DFT results

Task: estimate the PBE result for Mo substituting for Nb in Ba3SrNb2O9 in P-3m1 (1 in 4).
Answer: net spin magnetization integrated over the cell 0.999 Bohr magnetons and largest local magnetic moment (spin contribution) 0.687 Bohr magnetons

Q: What does PBE give for a neutral Cd-site vacancy (site 3 of 4) in monoclinic Cd<sub>4</sub>SSe<sub>2</sub>Te in Pm (32-atom cell) (remark: doubtful: the moment doesn't fit the electron count, so bands are partly filled on this k-mesh)?
A: The net spin magnetization integrated over the cell is 0.658 Bohr magnetons and the largest local magnetic moment (spin contribution) is 0.065 Bohr magnetons.

Q: What does AM05 give for a neutral native Zr interstitial in orthorhombic Ti<sub>2</sub>ZrHfO<sub>8</sub> in Pmm2 (24-atom cell) (remark: doubtful)?
A: The net spin magnetization integrated over the cell is 0.124 Bohr magnetons and the largest local magnetic moment (spin contribution) is 0.052 Bohr magnetons.

Task: estimate the PBE+D3(BJ) result for a neutral Li-site vacancy in rock-salt lithium fluoride (32-atom cell).
Answer: net spin magnetization integrated over the cell 1 Bohr magnetons and largest local magnetic moment (spin contribution) 0.096 Bohr magnetons

Task: estimate the PBE result for a neutral H interstitial in Al3AsSb2 in P-4m2 (24-atom cell) (remark: doubtful).
Answer: net spin magnetization integrated over the cell 0.319 Bohr magnetons and largest local magnetic moment (spin contribution) 0.026 Bohr magnetons

Q: What does rSCAN give for a Pb-for-In substitution in rhombohedral Al<sub>3</sub>InO<sub>6</sub> in R3 (1 in 4)?
A: The net spin magnetization integrated over the cell is 1 Bohr magnetons and the largest local magnetic moment (spin contribution) is 0.265 Bohr magnetons.

Task: estimate the r²SCAN result for a neutral Al vacancy (next to 1 P and 3 Sb) in Al2PSb in R3m (28-atom cell) (remark: doubtful).
Answer: net spin magnetization integrated over the cell 0.500 Bohr magnetons and largest local magnetic moment (spin contribution) 0.039 Bohr magnetons

Q: What does PBE0 give for an Ag-for-Ni substitution in half-Heusler NiScSb in F-43m (12.5% Ag) (remark: doubtful)?
A: The net spin magnetization integrated over the cell is 0.250 Bohr magnetons and the largest local magnetic moment (spin contribution) is 0.017 Bohr magnetons.

Task: estimate the PBEsol result for I substituting for Se (site 2 of 2) in PtPdSe4 in P21/c (1 in 16) (remark: doubtful).
Answer: net spin magnetization integrated over the cell 0.000 Bohr magnetons and largest local magnetic moment (spin contribution) 0.000 Bohr magnetons

Task: estimate the PBEsol result for Pb substituting for Bi in LaBiO3 in R3c (1 in 6).
Answer: net spin magnetization integrated over the cell 1 Bohr magnetons and largest local magnetic moment (spin contribution) 0.208 Bohr magnetons

Task: estimate the PBE result for a Sb-for-Si substitution (site 1 of 2) in orthorhombic GeSi<sub>3</sub>O<sub>8</sub> in Cmmm (1 in 6) (remark: doubtful).
Answer: net spin magnetization integrated over the cell 0.239 Bohr magnetons and largest local magnetic moment (spin contribution) 0.040 Bohr magnetons

Q: What does HSE06 give for a Na-for-Mg substitution (12-fold site) in monoclinic Al<sub>2</sub>Mg<sub>3</sub>N<sub>4</sub> in C2/c (8.33% Na) (remark: doubtful)?
A: The net spin magnetization integrated over the cell is 0.982 Bohr magnetons.